Computed values

According to r2SCAN meta-GGA, LaCuO2 [P63/mmc] (+0.5% biaxial strain in the (0001) plane) has a perpendicular strain ε⊥ along the (0001) normal of -0.377 %.
According to r2SCAN meta-GGA, Zr₂N₂Te [P6₃/mmc] (+1% biaxial strain parallel to (0001)) has a perpendicular strain ε⊥ along the (0001) normal of -0.750 %.
At the r2SCAN meta-GGA level, ordered Mg₀.₂₅Hg₀.₇₅S₀.₅Te₀.₅ [R3m] (+2% biaxial strain parallel to (0001)) shows a perpendicular strain ε⊥ along the (0001) normal of -1.641 %.
At the r2SCAN meta-GGA level, Cd₅Sn₃Se₈ [R-3m] (-1.5% biaxial strain parallel to (0001)) shows a perpendicular strain ε⊥ along the (0001) normal of 1.521 %.
According to HSE06 hybrid DFT, ordered In₀.₅Al₀.₅P₀.₇₅As₀.₂₅ [R3m] (-1.5% biaxial strain parallel to (0001)) has a perpendicular strain ε⊥ along the (0001) normal of 0.828 %.
According to DFT (PBEsol), aluminum antimonide (AlSb) [P6₃/mmc] (+2% biaxial strain parallel to (0001)) has a perpendicular strain ε⊥ along the (0001) normal of -2.497 %.
According to r2SCAN meta-GGA, ordered In₀.₆Al₀.₄P₀.₄Sb₀.₆ [R3m] (-3% biaxial strain parallel to (0001)) has a perpendicular strain ε⊥ along the (0001) normal of 1.722 %.
According to r2SCAN meta-GGA, CaScCu₂Pb₂ [P-3m1] (+0.5% biaxial strain parallel to (0001)) has a perpendicular strain ε⊥ along the (0001) normal of -0.656 %.
According to HSE06 hybrid DFT, PbCdSnS₃ [P3m1] (+0.75% biaxial strain parallel to (0001)) has a perpendicular strain ε⊥ along the (0001) normal of -0.762 %.
At the r2SCAN+rVV10 level, SnZr₃STe₇ [P3m1] (-2.4% biaxial strain parallel to (0001)) shows a perpendicular strain ε⊥ along the (0001) normal of 1.510 %.
At the DFT (PBEsol) level, ordered In₀.₂₅Al₀.₇₅N [R3m] (+3.6% biaxial strain parallel to (0001)) shows a perpendicular strain ε⊥ along the (0001) normal of -1.555 %.
At the r2SCAN meta-GGA level, Si₅C [P3m1] (-1.6% biaxial strain parallel to (0001)) shows a perpendicular strain ε⊥ along the (0001) normal of 0.704 %.
According to r2SCAN meta-GGA, ordered Sn₀.₅Ge₀.₅ [R-3m] (+1% biaxial strain parallel to (0001)) has a perpendicular strain ε⊥ along the (0001) normal of -0.512 %.
According to r2SCAN meta-GGA, ordered Sc₀.₅In₀.₂₅Al₀.₂₅N [R3m] (+1.5% biaxial strain parallel to (0001)) has a perpendicular strain ε⊥ along the (0001) normal of -0.625 %.
At the r2SCAN meta-GGA level, GeSi₁₀C [P3m1] (-1% biaxial strain parallel to (0001)) shows a perpendicular strain ε⊥ along the (0001) normal of 0.399 %.
According to rev-vdW-DF2, ordered GeSe₀.₅Te₀.₅ [R3m] (+1% biaxial strain parallel to (0001)) has a perpendicular strain ε⊥ along the (0001) normal of -0.917 %.
According to r2SCAN meta-GGA, HP-Bi2O3 [P31c] (+0.8% biaxial strain in the (0001) plane) has a perpendicular strain ε⊥ along the (0001) normal of -0.123 %.
According to HSE06 hybrid DFT, Cd4HgSSe4 [R3m] (+0.8% biaxial strain in the (0001) plane) has a perpendicular strain ε⊥ along the (0001) normal of -0.664 %.
According to r2SCAN meta-GGA, ordered Mg₀.₂Cd₀.₂Zn₀.₆S [R3m] (-2% biaxial strain parallel to (0001)) has a perpendicular strain ε⊥ along the (0001) normal of 1.369 %.
At the DFT (PBEsol) level, ordered Sn₀.₂₅Ge₀.₇₅S₀.₅Se₀.₅ [R3m] (-1.5% biaxial strain parallel to (0001)) shows a perpendicular strain ε⊥ along the (0001) normal of 1.764 %.
At the r2SCAN meta-GGA level, Al6As5Sb [P3m1] (-3% biaxial strain in the (0001) plane) shows a perpendicular strain ε⊥ along the (0001) normal of 1.520 %.
At the DFT (PBEsol) level, plutonium trichloride (PuCl₃) [P6₃/m] (+1.5% biaxial strain parallel to (0001)) shows a perpendicular strain ε⊥ along the (0001) normal of -1.312 %.
According to r2SCAN meta-GGA, GaAl₂N₃ [P6₃mc] (+1% biaxial strain parallel to (0001)) has a perpendicular strain ε⊥ along the (0001) normal of -0.509 %.
At the HSE06 hybrid DFT level, LiVTe2 [P63/mmc] (+1% biaxial strain in the (0001) plane) shows a perpendicular strain ε⊥ along the (0001) normal of -0.666 %.